Calculated properties

* paratellurite (tellurium dioxide), (001)-oriented surface, 5.6 Å film: PBEsol E_surf 1.0 J/m^2
* CoNiSi(001) surface (Pnma), 10.5 Å film: PBE E_surf 2.2 J/m^2
* gallium phosphide(110) surface, 11.6 Å film: PBE (remark: doubtful: it includes the strain energy of another functional's geometry) E_surf 0.7 J/m^2; vs observed: surface energy = 1.9 J/m² (zinc-blende, (110) face)
* NaSn₂As₂(112̄0) surface (R3̄m), 8.1 Å film: MACE-MPA-0 (machine-learned potential) E_surf 0.4 J/m^2
* B1 potassium fluoride(001) surface, 21.3 Å film: SevenNet-l3i5 (machine-learned potential) E_surf 0.2 J/m^2
* YNi₂P₂(100) surface (I4/mmm), 5.7 Å film: PBE (remark: doubtful: it includes the strain energy of another functional's geometry) E_surf 1.6 J/m^2
* B2 BeNi(110) surface, 7.3 Å film: vdW-DF-cx (remark: doubtful: it includes the strain energy of another functional's geometry) E_surf 3.0 J/m^2
* 2H-zinc sulfide(101̄0) surface, 13.1 Å film: WC E_surf 0.6 J/m^2